Simulation summary

When the Σ9 (771)/(-5-57)[1-10] asymmetric tilt grain boundary in rock-salt MgO is calculated with GGA-PBEsol (remark: from thin grains and few k-points, so it can be tenths of an eV off; the two grains' band edges are offset, which narrows the gap), the highest filled level measured from the bulk valence band maximum is 0.96 eV and the lowest unoccupied level relative to the bulk CBM is -0.93 eV.